Calculated properties

fluorine-functionalized amorphous SiO2 at a coverage of 4.1 F/nm², reaction MoOCl4 → MoOCl3* + Cl* (opening one of the surface's Si-O bonds), A = 1.45 nm² per cell by r2SCAN+rVV10 (remark: one patch of a glass that a learned potential made; the slab has a lower form) => length of the new Mo-O bond in the product 1.90 Å, length of the new Cl-Si bond in the product 2.03 Å